r²SCAN run on monoclinic silver sodium indium bromide (Ag2NaInBr4) (space group P2/m) finished: V/N = 28 A^3/atom
r2SCAN+rVV10+SOC run on trigonal ordered MoS0.5SeTe0.5 (space group P3m1), on the lattice of Sn2SSe2Te finished: near-Fermi-level density of states (DOS, window half-width ≈ 0.2 eV) = 0.541 states/eV per atom, largest on-site spin moment = 2.048 Bohr magnetons, maximum absolute site-resolved orbital moment m_orb = 0.062 Bohr magnetons
GGA-PBEsol run on monoclinic In6P4SbAs (space group Cm), +1.5% biaxial strain in the (010) plane finished: frequency of the lowest Γ-point optical mode (negative values denote imaginary frequencies) = 33.74 1/cm
GGA-PBEsol run on tetragonal intermetallic NiAu4 (space group I4/m) (remark: doubtful: the average over energy may be far from the value at the Fermi level itself, and can even change the other way) finished: near-Fermi-level density of states (DOS, window half-width ≈ 0.4 eV) = 0.726 states/eV per atom
GGA-PBEsol run on rhombohedral intermetallic Ta2W3Mo2 (space group R-3m) finished: near-Fermi-level density of states (DOS, window half-width ≈ 0.2 eV) = 0.402 states/eV per atom, G_VRH = 125.0 GPa, VRH Young's modulus = 326.4 GPa, elastic constant C11 = 443.1 GPa, elastic constant C12 = 192.0 GPa, elastic constant C13 = 208.4 GPa
MACE-MPA-0 (machine-learned potential) run on Ba2CaNbO6 (space group C2/m) finished: V/N = 16 A^3/atom
r²SCAN run on tetragonal intermetallic Sc3CoIrSn (space group I4/mmm) (remark: doubtful: it relaxed to a cell whose proportions differ from the given one's by over 8%) finished: formation energy referenced to the P4/mmm phases of Sc3Ir2Sn and Sc3Co2Sn = -12.49 meV/atom, ν_H = 0.298, polycrystalline longitudinal elastic wave velocity v_l = 4.779 km/s, isotropic aggregate V_S = 2.562 km/s, Debye characteristic temperature from elastic data = 323.0 K
SCAN+rVV10 run on cubic intermetallic CrIr3 (space group Pm-3m) finished: near-Fermi-level density of states (DOS, window half-width ≈ 0.2 eV) = 0.632 states/eV per atom, Fermi velocity averaged over the Fermi surface = 6.233 10⁵ m/s, spin polarization near the Fermi level = 35.95 %, largest on-site spin moment = 2.044 Bohr magnetons
HSEsol run on orthorhombic ordered Mg0.6Zn0.2Cd0.2 (space group Imm2), at 1.5 GPa finished: theoretical bandgap energy = 0.0 eV
HSE06 run on 2H-SiC (space group P63mc), +1.5% biaxial strain in the (11-20) plane finished: theoretical bandgap energy = 3.1 eV [expt.: unstrained SiC (2H, P63mc): band gap = 3.3 eV (indirect)]
LDA run on tetragonal titanium rhodium nickel boride (TiRh2NiB) (space group P4/mmm) finished: near-Fermi-level density of states (DOS, window half-width ≈ 0.2 eV) = 1.258 states/eV per atom, spin polarization near the Fermi level = 35.67 %, largest on-site spin moment = 0.371 Bohr magnetons
GGA-PBEsol run on tetragonal intermetallic RhNiZn2 (space group I4/mmm) finished: V/N = 12 A^3/atom
PET-OMAD-S (machine-learned potential) run on tetragonal ordered AlP0.8Sb0.2 (space group I-4m2) finished: V/N = 22 A^3/atom
GGA-PBEsol run on tetragonal Al6P5As (space group P-4m2), +1.6% uniaxial strain along [001] finished: V/N = 21 A^3/atom
GGA-PBEsol run on Ba3Sc2Cu2O5S2 (space group I4/mmm) finished: E_f = -2.5 eV/atom
r²SCAN run on tetragonal intermetallic SrTiPt2Ga (space group I-4m2) finished: near-Fermi-level density of states (DOS, window half-width ≈ 0.2 eV) = 0.935 states/eV per atom
GGA-PBEsol run on monoclinic ordered BaMg0.5Cd0.5ZnSe3 (space group C2/m) finished: static dielectric constant κ = 16
vdW-DF2 run on trigonal lithium titanium fluoride (Li2TiF6) (space group P-31m) finished: elastic constant C13 = 42.53 GPa, elastic constant C33 = 133.0 GPa, elastic constant C44 = 44.20 GPa, ν_H = 0.240, polycrystalline longitudinal elastic wave velocity v_l = 6.247 km/s, isotropic aggregate V_S = 3.652 km/s
GGA-PBEsol run on HfPd2Si (space group P63/mmc), on the lattice of HfPd2Al finished: theoretical bandgap energy = 0.0 eV
GGA-PBEsol run on tetragonal hafnium platinum thallium antimonide (Hf2Pt2TlSb) (space group I-42d) finished: elastic constant C13 = 114.2 GPa, elastic constant C33 = 217.3 GPa, elastic constant C44 = 70.07 GPa, ν_H = 0.317, polycrystalline longitudinal elastic wave velocity v_l = 4.056 km/s, isotropic aggregate V_S = 2.100 km/s
HISS run on NiAs-type TiSe, -2% biaxial strain in the (11-20) plane (remark: doubtful: the reference from which the result counts may be unsound) finished: strain energy = 4.135 meV/atom
DD-PBE0+SOC run on trigonal rubidium lithium aluminum fluoride (Rb2LiAlF6) (space group P-3m1), -2% biaxial strain in the (11-20) plane finished: theoretical minimum direct band gap = 13.24 eV
r2SCAN+rVV10 run on trigonal GeBi4Te7 (space group P-3m1), -3% biaxial strain in the (0001) plane finished: strain energy = 14.54 meV/atom, mean biaxial stress (tension positive) = -2.394 GPa
GGA-PBEsol run on rhombohedral zinc hafnium tin oxide (Zn2HfSnO6) (space group R3) finished: V/N = 11 A^3/atom